When AsCuZn2 (Fm-3m) is calculated with HISS+SOC, the computed energy band gap is 0.00 eV.
When Pt3Se4Te2 (P3m1) is calculated with r2SCAN+D3(BJ), the computed energy band gap is 0.00 eV.
We ran hybrid DFT (HSE06) on Ga3NP2 (Pmm2) and found that its computed energy band gap is 0.25 eV.
When AlGeO8Sc3 (Cm) is calculated with r2SCAN+rVV10, the computed energy band gap is 4.03 eV.
We ran DD-r2SCANH on Al2GaN4Sc (R3m) (+0.75% biaxial strain in the (0001) plane) and found that its computed energy band gap is 4.32 eV.
When Al2SSe2 (Cc) (+2% biaxial strain in the (010) plane) is calculated with DD-r2SCANH, the computed energy band gap is 4.32 eV.
When TiAuAl (F-43m) (on the lattice of HfAuAl) is calculated with hybrid DFT (HSE06), the computed energy band gap is 0.98 eV.
When GaN (P42/mnm) is calculated with DD-r2SCANH, the computed energy band gap is 3.71 eV. Experiment gives GaN (P63mc) a band gap of 3.45 eV (298 K, direct).